## clean (101) surface of anatase TiO2, etch step *TiF + HF(g) → *TiF-F + H (on 1 O) (HF splitting its H-F bond; once the site has reacted with 1 HF), 1.16 nm² cell
r²SCAN+rVV10 results
r(Ti-F) at the TS, bond formed: 2.41 Å
interatomic F-H distance in the activated complex (bond cleaved by the reaction): 1.36 Å
lower bound on ν‡, the imaginary frequency at the saddle point: 116 cm-1

## Ti(0001) bearing 0.8 terrace F per nm², etch step *TiF3 + *F → TiF4(g) (the Ti is an adatom, and takes F from the terrace), 1.19 nm² cell
r²SCAN+rVV10 results
remark: r2SCAN+rVV10's magnetism here may be an artefact
r(Ti-F) at the TS, bond formed: 2.69 Å
Ti–F separation at the saddle point (shortest of 3 bonds broken in the reaction): 2.02 Å
Ti–F separation at the saddle point (longest of 3 bonds broken in the reaction): 4.06 Å
lower bound on ν‡, the imaginary frequency at the saddle point: 147 cm-1